First-principles data

We ran r²SCAN on the (01-15) face of intermetallic MnCo2Al4 in R-3m and found that its work function Φ is 4.52 eV. When the (110) surface of Ba3Cu4As4 in Immm is calculated with r²SCAN, the work function Φ is 2.98 eV. We ran r²SCAN on the (011) face of hafnium oxide (Hf2O) in Pnnm and found that its work function Φ is 3.72 eV. We ran r²SCAN on the (211) surface of A15 Mo3Ga in Pm-3n and found that its work function Φ is 4.23 eV. We ran r²SCAN on the (20-1) face of zirconium titanium nitride (Zr2TiN2) in C2/m and found that its work function Φ is 2.97 eV. When the (11-21) surface of BaPd3Au2 in P6/mmm is calculated with r²SCAN, the work function Φ is 4.07 eV. We ran r²SCAN on the (130) surface of Ti4N5 in I4/m and found that its work function Φ is 3.72 eV. We ran GGA-PBEsol on the (011) face of intermetallic Y2Ni2Sn in Immm (ISPIN = 1) and found that its work function Φ is 3.05 eV. We ran r²SCAN on the (061) face of thorium cadmium carbide (Th3Cd2C) in Cmmm and found that its work function Φ is 3.14 eV. When the (221) face of B2 FeSi (ISPIN = 1) is calculated with r²SCAN, the work function Φ is 4.68 eV. When the (110) face of intermetallic RhZn4 in I4/m is calculated with r²SCAN, the work function Φ is 3.75 eV. We ran r²SCAN on the (111) face of zirconium nitride (Zr5N2) in C2/c and found that its work function Φ is 3.33 eV. When the (111) face of rock-salt InTe is calculated with r²SCAN+rVV10, the work function Φ is 4.12 eV. When the (113) face of intermetallic TiW2 in Fmmm is calculated with r²SCAN, the work function Φ is 4.71 eV. When the (11-20) face of intermetallic Pd2InGa in P63/mmc is calculated with r²SCAN, the work function Φ is 4.51 eV. We ran r²SCAN on the (210) face of intermetallic ZrTiCo in Pnma (ISPIN = 1) and found that its work function Φ is 3.99 eV.